Within r2SCAN with HSE06 band edges, Li substituting for Mg in olivine-type SnMg$_{2}$S$_{4}$ (Wyckoff position 4c at (0.23, 0.25, 0.5)) (remark: further charges may be stable) is found to have a (+1/-1) level relative to the valence band maximum of 0.79 eV and a (+1/-1) level's depth below the conduction band minimum of 2.45 eV.

A Si monovacancy in Nb$_{2}$SiTe$_{4}$ (space group P2$_{1}$/c, no. 14) was studied in r2SCAN+rVV10 with HSE06 band edges (remark: further charges may be stable), where its no. of unpaired electrons for defect charge -1 equals 1 and its no. of unpaired electrons for defect charge -2 equals 0.00.